Computed values

| Formula | Symmetry | System | Functional | Length of lattice vector a [Å] | b [Å] | c-axis length [Å] | Average distance from the dopant site to its 4 nearest neighbors [Å] | Atomic volume change ΔΩ/Ω0 [%] |
|---|---|---|---|---|---|---|---|---|
| Ag₂FeSnS₄ | Fmm2 | Al atom occupying a Sn lattice site, substitution level 1/4 | GGA-PBEsol | 7.694 | 7.684 | 11.61 | 2.281 | -1.675 |